* LiAlTi2O6 (R3): DFT-r2SCAN compression modulus 166 GPa
* VFe6Si6 (Immm): DFT-r2SCAN compression modulus 162 GPa
* triclinic (C<sub>16</sub>H<sub>17</sub>ONTe)(C<sub>16</sub>H<sub>17</sub>O<sub>2</sub>N) (P1, no. 1): r²SCAN+D4 compression modulus 7 GPa
* Rb2In6WMo23Se10S14 (Pm): r²SCAN+rVV10 compression modulus 45 GPa
* tetragonal BaRu<sub>4</sub>Sc<sub>4</sub> (I4/mmm, no. 139): DFT-r2SCAN compression modulus 100 GPa
* cubic BiCs<sub>3</sub>Te<sub>3</sub> (P2<sub>1</sub>3, no. 198): r²SCAN+rVV10 compression modulus 9 GPa
* YSc2Rh (Pnma): DFT-r2SCAN compression modulus 70 GPa
* Te3SO12 (P-1): r²SCAN+D4 compression modulus 58 GPa
* orthorhombic CsCuSe<sub>3</sub>Zr (Cmcm, no. 63): DFT-r2SCAN compression modulus 37 GPa
* monoclinic C<sub>3</sub>HfNTi<sub>3</sub> (Pm, no. 6): DFT-r2SCAN compression modulus 264 GPa
* rhombohedral Co<sub>3</sub>CuGe<sub>4</sub> (R3, no. 146): DFT-r2SCAN compression modulus 137 GPa
* orthorhombic Ag<sub>2</sub>CaCl<sub>8</sub>Sn<sub>2</sub> (Pnn2, no. 34): r²SCAN+rVV10 compression modulus 16 GPa
* MgBe2F6 (C2/c): DFT-r2SCAN compression modulus 12 GPa
* monoclinic RuO<sub>4</sub> (ruthenium tetroxide) (C2/c, no. 15): r²SCAN+U compression modulus 10 GPa
* V4CrRu6Te (I4/mmm): DFT-r2SCAN compression modulus 71 GPa
* orthorhombic Li<sub>2</sub>NiO<sub>3</sub> (Fddd, no. 70): r²SCAN+U compression modulus 134 GPa